DFT results

the reaction CHNH2* → CNH2* + H* on Ni-terminated δ-Ni2Si(100) (axes b < a < c) by RPBE//rev-vdW-DF2 → activation energy from the adsorbed reactant 0.67 eV
a-InZnO (In:Zn = 1:5), 12 O atoms (those within 4 Å of the defect) at an O vacancy (charge +2; the missing O was bonded to 3 In and 2 Zn; nearest metals In at 2.5 Å, In at 2.5 Å, Zn at 2.5 Å, In at 2.6 Å and Zn at 2.7 Å) by DFT-r2SCAN (remark: not checked against measurements; a learned potential made the glass; without the cell's charged background, about 0.2 eV higher per unit of positive charge) → initial-state ⟨EB(defect) − EB(no defect)⟩ for the O 1s level of the same atoms 0.28 eV